Computed values

| compound | symmetry | theory | result |
|---|---|---|---|
| CuFe3O6 | C2 | r²SCAN | calculated band gap 0.24 eV |
| anti-Th3P4-type La4Sb3 | - | r²SCAN | density 6.65 g/cm³; energy above competing phases 8 meV/atom; cohesive energy 4.67 eV/atom; states at Fermi level 1.18 per eV per atom |
| ScZrP | Pnma | r²SCAN | density 4.79 g/cm³; energy above competing phases 53 meV/atom; cohesive energy 5.53 eV/atom; states at Fermi level 0.53 per eV per atom |
| HfClF3 | I4mm | DD-r2SCANH with spin-orbit coupling | excess of the least direct gap over the band gap by DD-r2SCANH 0.00 eV |